Formula & System & Theory & Remark & Result \\
\hline
antiparallel PtS$_{2}$/H-MoTe$_{2}$ heterobilayer with AbA AcB stacking (PtS$_{2}$ on top) & site order bottom to top, uppercase = anion, coherently strained layers & r2SCAN+rVV10 & not checked against measurements & total energy minus that of the AbA BaC stacking sequence 89.32 meV per unit cell; vertical separation between the closest atomic planes of neighboring layers 3.953 Å; potential step ΔV (upper minus lower vacuum) -115.0 mV \\
antiparallel bilayer of SnS2 on H-MoTe2 with its upper layer shifted 5/6 of the cell's long diagonal from AbA AcB stacking & sites lettered from the bottom, anions in capitals, strained to a common lattice, AbA BaC is at 1/3 & r2SCAN+rVV10 & not checked against measurements & total energy minus that of the AbA BaC stacking sequence 56.71 meV per unit cell; vertical separation between the closest atomic planes of neighboring layers 3.706 Å; potential step ΔV (upper minus lower vacuum) -35.0 mV \\
an antiparallel bilayer of CdI2-type ZnCl2 on H-MoTe2 midway between AbA BaC and AbA CbA stacking & sites lettered from the bottom, anions in capitals, strained to a common lattice & HSE06-D3(BJ) on r2SCAN+rVV10 geometries & not checked against measurements; sensitive to the layer spacing, which this method didn't relax & total energy minus that of the AbA BaC stacking sequence 19.36 meV per unit cell \\